First-principles data

Crystal  Space group  lab value  Method  Result
TiBe  Pm-3m  -  r2SCAN+DMFT at 600 K with a fixed double counting  magnetic-ion contribution to the states at the poorer edge of the DMFT gap (0 if there is no gap or a wide band sets it) 0.00 %
rhombohedral Sr3(BO3)2  R-3c  -  diffusion Monte Carlo on cohesion (with LDA's fixed nodes)  diffusion Monte Carlo cohesive energy 6.21 eV atom⁻¹
RbSbO2  C2/c  -  DFT-r2SCAN  D_calc 4.71 g cm⁻³; energy above the convex hull of competing phases -37 meV/atom; cohesive energy E_c 3.88 eV atom⁻¹
rhombohedral FeCo intermetallic  R-3m  -  DFT-r2SCAN  formation energy from the elements 0.01 eV atom⁻¹
monoclinic CaMnSi2O6 (22-1) surface  C2/c  -  DFT-r2SCAN  surface energy 1.08 J/m^2
rozenite (FeSO4·4H2O)  -  -  r2SCAN+U+rVV10  K_0 39 GPa
monoclinic magnesium zinc oxide (Mg5ZnO6)  C2/m  -  DFT-HSE06  calculated smallest direct gap 5.89 eV
Sr4CaCl10  Immm  -  derived from diffusion Monte Carlo on cohesion (with LDA's fixed nodes) and from the RPA on formation and cohesion (on r2SCAN's orbitals)  cohesive energy missed by the RPA 0.17 eV atom⁻¹
monoclinic GeI2Cl2  C2/c  -  r2SCAN+rVV10  average volume per atom 36.2 Å3/atom
orthorhombic CuGaSeS  I212121  CuGaSeS (I-42d): optical gap 1.92 eV (absorption)  DFT-HSE06  calculated smallest direct gap 1.74 eV
triclinic CNS2F5 (01-1) surface  P-1  -  r2SCAN+rVV10  surface energy 0.10 J/m^2
cubic copper aluminum sulfide (CuAl2S4)  Fd-3m  -  DFT-r2SCAN  G-modulus 34 GPa; Young's modulus 91 GPa
MgZnSe2  I-42d  -  DFT-r2SCAN  D_calc 4.20 g cm⁻³; energy above the convex hull of competing phases 14 meV/atom; cohesive energy E_c 3.21 eV atom⁻¹
orthorhombic PbCrO(BO3)  Pnma  -  r2SCAN+U  formation energy from the elements -2.25 eV atom⁻¹
monoclinic sodium aluminum telluride (Na3AlTe3)  P21/c  -  r2SCAN+rVV10  K_0 19 GPa
orthorhombic magnesium beryllium hydride (MgBe2H6)  Ibam  -  r2SCAN+rVV10  net magnetic moment μ 0.00 μB/atom